r²SCAN run on CuRh (space group No. 166), P = 12 GPa finished: density of states within about 0.2 eV of the Fermi level = 1.146 states/eV per atom, mean Fermi velocity = 3.946 10⁵ m/s, enthalpy relative to the Cmmm structure = -100.5 meV/atom
PBE run on AlInScYO₆ (space group No. 146) finished: volume = 12 Å³ per atom
LDA run on carbon (space group No. 166), +2% biaxial strain parallel to (0001), zero out-of-plane strain finished: lowest optical phonon at the zone centre (negative if imaginary) = 16.62 cm⁻¹
PBEsol run on CrNaK₃Cl₆ (space group No. 166), P = 4 GPa finished: volume = 24 Å³ per atom